First-principles data

Within GGA-PBEsol, tetragonal ordered In0.75Al0.125Ga0.125Se in P-42m (remark: doubtful: the cell and its end members may not have kept one structure) is found to have a mixing energy relative to In3GaSe4 and In3AlSe4 in the I-42m structure of 0.016 meV per atom.